[HSE06 on r2SCAN geometries] a-InGaZnO4 model prepared by cooling at 3 K/ps, Ga atom (bonded to 4 O; 2.54 Å from the defect) at interstitial H (charge -1; as a hydroxyl; nearest metals Zn at 2.4 Å, Ga at 2.5 Å, In at 2.6 Å, In at 2.7 Å and Zn at 3.0 Å) (remark: such values missed their lab check; a learned potential made the glass; it may ionize in a larger cell; metals trap two of the electrons, and in HSE06 such forms are almost never as stable as charge +1; includes a lasting rearrangement of the glass): quadrupole coupling C_Q of ⁷¹Ga = 20.6 MHz